Calculated properties

When an O atom (neighbours Ga at 1.88 Å (which has 5 O), Ga at 2.04 Å (5 O), In at 2.15 Å (6 O); 2.49 Å from the defect) at an O vacancy (charge 0; the missing O was bonded to 1 In and 2 Ga; nearest metals Ga at 2.0 Å, In at 2.1 Å, Ga at 2.3 Å, In at 2.4 Å and In at 3.2 Å) in amorphous In-Ga oxide (In:Ga = 2:1) is calculated with r2SCAN with a full core hole (remark: such values missed their lab check; a learned potential made the glass), the chemical shift of the O K absorption edge onset vs. the same atom with the defect absent is -0.29 eV and the O K-edge absorption centroid shift relative to the same atom without the defect is -0.19 eV.
We ran LAK with a full core hole on r2SCAN geometries on an O atom (neighbours Ga at 1.89 Å (which has 4 O), Zn at 1.92 Å (3 O), Zn at 2.06 Å (4 O), Zn at 2.29 Å (4 O); 2.72 Å from the defect) at an O vacancy (charge +2; the missing O was bonded to 1 Ga and 3 Zn; nearest metals Zn at 2.0 Å, Zn at 2.4 Å, Zn at 2.6 Å, Ga at 2.6 Å and Zn at 3.0 Å) in amorphous Ga-Zn mixed oxide with a molar Ga-to-Zn ratio of 1:5 (remark: such values missed their lab check; a learned potential made the glass) and found that its chemical shift of the O K absorption edge onset vs. the same atom with the defect absent is -0.40 eV and its O K-edge absorption centroid shift relative to the same atom without the defect is -0.17 eV.
When a hydroxyl's O at interstitial H (charge +1) in In-Ga-Zn oxide (amorphous, 1:1:2 metal atomic ratio) is calculated with r2SCAN with a full core hole (remark: such values missed their lab check; a learned potential made the glass; some sites include a lasting rearrangement of the glass), the O K-edge XAS onset shift vs. the same atom without the defect (mean of the 4 sites with 1 Ga and 1 Zn nearest neighbors) is 1.88 eV, the O K-edge XAS onset shift vs. the same atom without the defect (mean of the 7 sites with 2 In and 1 Zn nearest neighbors) is 1.86 eV, the O K-edge XAS onset shift vs. the same atom without the defect (mean of the 3 sites with 1 In and 1 Ga nearest neighbors) is 1.89 eV, the mean O K-edge threshold shift with respect to the defect-free structure at the same site, 3 sites bonded to 1 In, 1 Ga and 1 Zn is 2.12 eV, the O K-edge XAS onset shift vs. the same atom without the defect (mean of the 9 sites with 1 In and 2 Zn nearest neighbors) is 1.96 eV and the O K-edge NEXAFS onset shift from the defect-free reference at the same atom, averaged over 3 sites with 3 Zn nearest neighbors is 1.54 eV.
We ran r2SCAN with half a core hole on an O atom (of a hydroxyl; neighbours Zn at 1.99 Å (which has 4 O), Zn at 2.01 Å (4 O), Zn at 2.04 Å (4 O); H at 0.971 Å; 0.97 Å from the defect) at interstitial H (charge +1; as a hydroxyl; nearest metals Zn at 2.5 Å, Zn at 2.5 Å, Zn at 2.6 Å, Ga at 3.1 Å and In at 3.6 Å) in In-Ga-Zn oxide (amorphous, 1:3:6 metal atomic ratio) (remark: such values missed their lab check; a learned potential made the glass; includes a lasting rearrangement of the glass) and found that its chemical shift of the O K absorption edge onset vs. the same atom with the defect absent is 2.15 eV and its O K-edge absorption centroid shift relative to the same atom without the defect is 1.18 eV.
When an O atom (neighbours Ga at 1.88 Å (which has 4 O), Zn at 1.93 Å (4 O), Zn at 2.08 Å (4 O), Zn at 2.11 Å (4 O); 2.5 Å from the defect) at an O vacancy (charge +2; the missing O was bonded to 1 In, 1 Ga and 2 Zn; nearest metals Zn at 2.1 Å, In at 2.2 Å, Zn at 2.3 Å, Ga at 2.6 Å and Ga at 3.6 Å) in a-InGaZnO₄ (cooling rate 3 K/ps) is calculated with LAK with a full core hole on r2SCAN geometries (remark: such values missed their lab check; a learned potential made the glass; includes a lasting rearrangement of the glass), the chemical shift of the O K absorption edge onset vs. the same atom with the defect absent is -0.17 eV and the O K-edge absorption centroid shift relative to the same atom without the defect is -0.06 eV.
We ran r2SCAN with a full core hole on an O atom (neighbours Ga at 1.92 Å (which has 5 O), In at 2.09 Å (5 O), In at 2.16 Å (6 O), In at 2.47 Å (5 O); 3.69 Å from the defect) at an O vacancy (charge +2; the missing O was bonded to 2 In and 2 Ga; nearest metals In at 2.2 Å, Ga at 2.2 Å, Ga at 2.3 Å, In at 2.4 Å and In at 3.0 Å) in amorphous In-Ga-Zn oxide (In:Ga:Zn = 3:2:1) (remark: such values missed their lab check; a learned potential made the glass; includes a lasting rearrangement of the glass) and found that its chemical shift of the O K absorption edge onset vs. the same atom with the defect absent is -0.47 eV and its O K-edge absorption centroid shift relative to the same atom without the defect is 0.41 eV.
We ran r2SCAN with a full core hole on an O atom (neighbours Ga at 1.79 Å (which has 4 O), Ga at 1.88 Å (5 O), Ga at 2.21 Å (5 O); 3.57 Å from the defect) at an O vacancy (charge +2; the missing O was bonded to 1 In, 2 Ga and 1 Zn; nearest metals In at 2.4 Å, Ga at 2.5 Å, Zn at 2.7 Å, Ga at 2.8 Å and Zn at 3.2 Å) in In-Ga-Zn oxide (amorphous, 1:4:1 metal atomic ratio) (remark: such values missed their lab check; a learned potential made the glass; includes a lasting rearrangement of the glass) and found that its chemical shift of the O K absorption edge onset vs. the same atom with the defect absent is -0.27 eV and its O K-edge absorption centroid shift relative to the same atom without the defect is -0.13 eV.
We ran r2SCAN with half a core hole on an O atom (of a hydroxyl; neighbours Zn at 1.98 Å (which has 4 O), In at 2.17 Å (5 O), In at 2.58 Å (5 O); H at 0.982 Å; 0.98 Å from the defect) at interstitial H (charge +1; as a hydroxyl; nearest metals Zn at 2.5 Å, In at 2.6 Å, In at 2.9 Å, In at 3.1 Å and Ga at 3.2 Å) in In-Ga-Zn oxide (amorphous, 4:2:3 metal atomic ratio) (remark: such values missed their lab check; a learned potential made the glass) and found that its chemical shift of the O K absorption edge onset vs. the same atom with the defect absent is 2.08 eV and its O K-edge absorption centroid shift relative to the same atom without the defect is 0.97 eV.